Simulation summary

crystal & space group & system & theory & remark & result & measured \\
\hline
rhombohedral ordered Cs$_{0.75}$Rb$_{0.25}$Br$_{0.5}$I$_{0.5}$ & R$\bar{3}$m & - & HSE06@PBE & - & calculated electronic band gap 4.84 eV & - \\
monoclinic ordered W$_{0.5}$Mo$_{0.5}$S$_{1.5}$Se$_{0.5}$ & Pm & nanosheet, 3-layer & PBE+D3(BJ) & doubtful & VBM depth below vacuum 5.61 eV & - \\
cubic ordered Zn$_{0.25}$Cd$_{0.75}$Te & P$\bar{4}$3m & neutral H in an interstitial position, pure-element reservoirs, 32-atom supercell & r2SCAN+SOC & doubtful: it includes the strain energy of another functional's geometry & defect formation enthalpy ΔH$_{f}$ 2.46 eV & - \\
BiSb3Se2Te4 & - & neutral Sb-on-Se antisite (next to 1 Bi and 5 Sb) in a sheet, 20-atom cell & r2SCAN meta-GGA & - & work function φ 4.99 eV & - \\
monoclinic ordered Sn$_{0.25}$Ge$_{0.375}$Si$_{0.375}$ & Cm & - & DFT (PBEsol) & - & isotropic shear modulus μ (Hill approximation) 40.55 GPa; Young's modulus (Voigt–Reuss–Hill average) 101.2 GPa; VRH Poisson's ratio 0.248; Vickers hardness (empirical model) 6.124 GPa & - \\
In4TeSe2S & P3m1 & - & PBE+D3(BJ) & - & cell parameter a 4.074 Å; cell length c 16.74 Å & - \\
scheelite-type zirconium orthosilicate & - & (001) slab, slab thickness = 7.8 Å & DFT (PBE) & - & calculated direct gap E$_{g}$,dir 4.290 eV & - \\
monoclinic Bi$_{2}$In$_{2}$Ni$_{3}$ & C2/m & (001) slab, slab thickness = 5.2 Å & BLYP & - & work function φ 3.76 eV & - \\
tetragonal MnNaP & P4/nmm & (100) slab, slab thickness = 5.6 Å & DFT (PBEsol) & - & D(E) averaged from about 0.2 eV below to about 0.2 eV above E$_{F}$ 0.537 states/eV per atom; spin polarization around the Fermi energy -50.52 %; largest atomic spin magnetic moment 2.544 μB & - \\
orthorhombic RhRu$_{3}$ & Cmcm & (001) slab, slab thickness = 6.5 Å & DFT (PBE) & - & calculated electronic band gap 0.00 eV & - \\
rhombohedral CdN$_{2}$Zr & R$\bar{3}$m & neutral Cd-on-Zr antisite defect, supercell size: 28 atoms & DFT (PBEsol) & - & average nearest-neighbor outward relaxation at the defect site 0.160 Å; largest atomic shift in the host crystal 0.161 Å & - \\
orthorhombic Si$_{6}$Ta$_{2}$W & C222 & (001) slab, slab thickness = 19.6 Å & PW91 & - & D(E) averaged from about 0.2 eV below to about 0.2 eV above E$_{F}$ 0.491 states/eV per atom & - \\
tetragonal Ag$_{2}$HgSiTe$_{4}$ & I$\bar{4}$2m & (100) slab, slab thickness = 15.5 Å & vdW-DF-cx & - & VBM depth below vacuum 5.31 eV & - \\
tetragonal Al$_{4}$CuPt & I422 & (100) slab, slab thickness = 9.1 Å & DFT (PBE) & - & work function φ 4.15 eV & - \\
TaW & Cmmm & (010) surface, 13.9 Å film & DFT (PBE) & - & γ$_{surf}$ 2.73 J m-2 & - \\
ε-InSe & P-6m2 & neutral In vacancy (site 1 of 2), 32-atom cell, Se-rich & vdW-DF-C09 & doubtful: it includes the strain energy of another functional's geometry & defect formation enthalpy ΔH$_{f}$ 1.40 eV & - \\
HfTi2SnO8 & Imm2 & - & rSCAN & doubtful: it includes the strain energy of another functional's geometry & formation energy from the elements -3.04 eV/atom & - \\
GaP & R-3m & neutral F interstitial, 28-atom cell & rSCAN & - & calculated maximum gap around the Fermi energy 1.245 eV; calculated occupied-unoccupied gap 0.000 eV & undoped GaP (phase not stated): band gap = 2.26 eV (indirect, approximate) \\
GeSi13 & R3m & - & MACE-MPA-0 (machine-learned potential) & - & isotropic shear modulus μ (Hill approximation) 48.27 GPa; Young's modulus (Voigt–Reuss–Hill average) 121.8 GPa; second-order elastic constant C$_{11}$ 161.0 GPa; second-order elastic constant C$_{12}$ 53.39 GPa; second-order elastic constant C$_{13}$ 41.08 GPa; second-order elastic constant C$_{33}$ 172.2 GPa & - \\
Au & Fm-3m & - & DFT (PBE) & - & D(E) averaged from about 0.4 eV below to about 0.4 eV above E$_{F}$ 0.298 states/eV per atom; isotropic shear modulus μ (Hill approximation) 13.17 GPa; Young's modulus (Voigt–Reuss–Hill average) 38.18 GPa; second-order elastic constant C$_{11}$ 130.4 GPa; second-order elastic constant C$_{12}$ 124.0 GPa; second-order elastic constant C$_{44}$ 30.16 GPa & shear modulus = 29 GPa, Young's modulus = 78 GPa (fcc), C11 = 186 GPa (fcc), C12 = 157 GPa (fcc), C44 = 42 GPa (cubic, single crystal, 296.5 K) \\
β-bismuth monoiodide & - & substitutional Te impurity at the I site (site 2 of 2), 1 in every 12 substituted & r2SCAN+rVV10 & doubtful & total magnetic moment per cell 0.500 μB; largest atomic spin magnetic moment 0.172 μB & - \\
rhombohedral metallic lithium (Li) & R$\bar{3}$m & - & LAK & - & D(E) averaged from about 0.4 eV below to about 0.4 eV above E$_{F}$ 0.422 states/eV per atom & - \\
monoclinic Al$_{2}$GaIn$_{2}$N$_{8}$Y$_{3}$ & Cm & substitutional Zr impurity at the Y site (site 3 of 3), 1 in every 6 substituted & DFT (PBEsol) & - & energy of substitution -0.26 eV & - \\
trigonal MoS$_{3}$SeTa & P3m1 & - & r2SCAN+D3(BJ) & - & D(E) averaged from about 0.4 eV below to about 0.4 eV above E$_{F}$ 0.360 states/eV per atom & - \\